Formula, Symmetry, System, Functional, Remark, Result
AgLaO, P4/nmm, "(100) facet, 10.0 Å film", HSE06, doubtful: the gap is so narrow that the bands may be crossed or inverted, calculated energy band gap 0.14 eV
AlWTaTi, P4mm, "(110) facet, 9.2 Å film", MS-PBEl, doubtful: it includes the strain energy of another functional's geometry, surface energy per unit area 2.38 J/m2
Ni4Ru, Immm, "(010) facet, 5.3 Å film", PBEsol+DMFT, -, calculated energy band gap 0.00 eV
WMoSTe3, Cm, "V substituting for W, 1 in 4", r²SCAN+rVV10, "doubtful: the moment doesn't fit the electron count, so bands are partly filled on this k-mesh", net μ_spin per cell 0.556 Bohr magnetons; maximum atom-resolved spin moment 0.366 Bohr magnetons
NiIr2Ru3, P3m1, "(11-20) facet, 5.4 Å film", PBEsol, -, "near-Fermi-level density of states (DOS, window half-width ≈ 0.2 eV) 1.674 states/eV per atom"
Cd3Se2Te, Imm2, "(010) facet, 13.2 Å film", r2SCAN, -, electron affinity χ 4.25 eV
PdSiGe2P2, P1, -, r2SCAN, -, "near-Fermi-level density of states (DOS, window half-width ≈ 0.4 eV) 0.107 states/eV per atom; ΔE_mix vs. P1 PdSi3P2 and P1 PdGe3P2 12.16 meV/atom"
Sc3CP, Cmcm, "(110) surface, 10.0 Å film", optPBE-vdW, -, "near-Fermi-level density of states (DOS, window half-width ≈ 0.2 eV) 0.962 states/eV per atom"
NbTaSr2O6, P4/mmm, "V_O^× (next to 1 Nb and 1 Ta), 30-atom cell, from the pure elements", r²SCAN+rVV10, -, defect formation enthalpy ΔH_f 6.55 eV
ZnNi3C, Pm-3m, "Ge_C, 1 in 8", HSE12s, -, "near-Fermi-level density of states (DOS, window half-width ≈ 0.4 eV) 0.308 states/eV per atom"
CdI2-type stannic selenide, -, "vanadium atom occupying a tin lattice site, 25% V", rev-vdW-DF2, "doubtful: the moment doesn't fit the electron count, so bands are partly filled on this k-mesh", net μ_spin per cell 0.861 Bohr magnetons; maximum atom-resolved spin moment 0.812 Bohr magnetons
zincblende zinc monosulfide, F-43m, "Sc_Zn, 1 in 27", r2SCAN, -, "unit-cell edge length a 5.414 angstrom; doped-site bond distance d_avg, averaged over the 4 nearest neighbours 2.476 angstrom; ΔV_atom/V_atom 1.363 %"
hafnium(IV) selenide (HfSe2), R-3m, -, PET-MAD-S 1.6+D3(BJ) (machine-learned potential), -, mean atomic volume 25.4 Å^3/atom
Al2GaInB2Sb6, P1, -, BEEF-vdW, doubtful: it includes the strain energy of another functional's geometry, ΔE_mix vs. Cm GaAlBSb3 and Cm InAlBSb3 1.819 meV/atom
CrK3H6, Fm-3m, "(110) facet, 8.9 Å film", HSE12s, -, electron affinity χ 1.76 eV
InScSe2, R-3m, -, r2SCAN, -, mean atomic volume 25.5 Å^3/atom
Al3Ga2As4Sb, Imm2, -, r2SCAN, -, unit-cell edge length a 4.085 angstrom; unit-cell parameter b 4.087 angstrom; c-axis length 28.79 angstrom
Ga2Al2PSb3, Cm, "(010) surface, 4.2 Å film", r2SCAN, -, electron affinity χ 3.63 eV
InTiZr2, P4/mmm, "Nb_Zr, 1 in 16", PBEsol, -, energy of substitution 0.48 eV
HfCs2Cl4Br2, C2/m, "(100) facet, 19.1 Å film", HISS+SOC, -, calculated minimum direct band gap 5.560 eV
BaCd, -, "(110) film, about 9 Å thick", r2SCAN, -, calculated energy band gap 0.00 eV
VBaF6, R-3, -, PBEsol, -, frequency of the lowest Γ-point optical mode (negative values denote imaginary frequencies) 27.58 cm-1
TaCu3S3Te, R3m, -, HSEsol, -, calculated largest eigenvalue gap in the neighborhood of the Fermi level 2.397 eV; calculated occupied-unoccupied gap 2.397 eV
Au3Ag3Al2, P-62m, "(10-10) surface, 6.3 Å film", PBEsol, -, calculated energy band gap 0.00 eV
GaFe7N2, Fm-3m, "S_N, 1 in 8", PBEsol, -, "unit-cell edge length a 7.459 angstrom; doped-site bond distance d_avg, averaged over the 6 nearest neighbours 2.125 angstrom; ΔV_atom/V_atom 3.092 %"
Mg2ZnSSe2, Cmc21, "(100) surface, 12.3 Å film", PBEsol, -, ionization potential (IP) 6.10 eV
GeSi11, R3, "Si_Ge^×, 48-atom cell, Si-rich", HSE06, doubtful: it includes the strain energy of another functional's geometry, defect formation enthalpy ΔH_f 0.16 eV
FeW3S4, P-1, -, PBEsol, -, magnetization M 0.42 μB per atom
Ti2ZrHf2S10, C2/m, -, SOGGA, doubtful, electron band mass 0.65 mₑ
Sc3Ir2Zn, P4/mmm, "neutral Ir-on-Zn antisite, 24-atom cell, from the pure elements", vdW-DF2, doubtful: it includes the strain energy of another functional's geometry, defect formation enthalpy ΔH_f -1.67 eV
Au2Ag7InSn2, Amm2, "neutral Ag vacancy (next to 8 Ag and 4 Au), 36-atom cell, from the pure elements", vdW-DF3-opt1, doubtful: it includes the strain energy of another functional's geometry, defect formation enthalpy ΔH_f 1.01 eV
Hg3Cd2S3Se2, Imm2, "(010) facet, 6.3 Å film", HSE06, -, electron affinity χ 4.25 eV